DFT results

We ran SevenNet-l3i5 (machine-learned potential) on tetragonal strontium iron bismuth oxide (Sr$_{2}$FeBiO$_{6}$) in P4/mmm, tetragonal and found that its lowest zone-center optical phonon frequency (negative if imaginary) is -91.45 cm^-1.

We ran DFT-PBEsol on hexagonal Cu$_{3}$Ca$_{3}$SbPAs in P$\bar{6}$, hexagonal and found that its average volume per atom is 18.9 Å³/atom.

We ran PBE+U on tetragonal strontium hafnium titanium oxide (Sr$_{2}$HfTiO$_{6}$) in P4/mmm, tetragonal ([100] axis strained uniaxially by +0.5%) and found that its electron band mass is 0.65 m₀.

We ran DFT (LDA) on rhombohedral silver strontium phosphide (Ag$_{4}$SrP$_{2}$) in R$\bar{3}$m, rhombohedral and found that its formation enthalpy is -0.31 eV atom⁻¹.

We ran DFT-PBEsol on monoclinic indium gallium oxide (InGaO$_{3}$) in Cm, monoclinic ([010] axis strained uniaxially by -1.5%) and found that its electron band mass is 0.19 m₀.

We ran DFT-PBE on CdSn2Te3 in P-3m1 and found that its average volume per atom is 31.2 Å³/atom.

When cubic HfSrO$_{3}$ is calculated with DFT (LDA), the average volume per atom is 13.5 Å³/atom.

When monoclinic molybdenum tantalum oxide (MoTa$_{3}$O$_{8}$) in Cm, monoclinic (under 6 GPa) is calculated with DFT-PBEsol, the density of states N(E) averaged over approximately E$_{F}$ ± 0.4 eV is 0.223 states/eV per atom.